DFT results

* a-HfO2 (6.7 OH/nm²), surface Hf atom (bonded to 6 O, and to N of the adsorbate; 1.5 Å below the adsorbate-free surface's top heavy atom) beside reacted Al(NMe2)3 (turned into C6H19AlN3 (with H from the slab, on Hf and O)), 0.84 nm⁻² coverage: HSE06 ΔSCF on r2SCAN+rVV10 geometries (remark: its lab check passed, but had no case like this; one small patch, and a learned potential made the glass; other products may be lower; less sure for a transition metal in a compound) Hf 4f7/2 BE shift from the substrate signal 0.62 eV
* cubic gallium monoarsenide, pair made of antisite Ga on the As sublattice and the As vacancy, charge +2, spin 1/2, about Cs symmetry, nucleus: Ga with 1 Ga at 2.35 Å and 2 As at 2.43 to 2.44 Å, 2.35 Å from the atom with the most spin: r2SCAN on HSE06 geometries (remark: probably depends on the cell's size; the isotropic part lacks core polarization; in a test radical the isotropic part was over 25% off the all-electron value) ⁶⁹Ga isotropic hyperfine coupling -47.3 MHz, dipolar hyperfine coupling T(⁶⁹Ga) (A∥ = A_iso + 2T) -0.94 MHz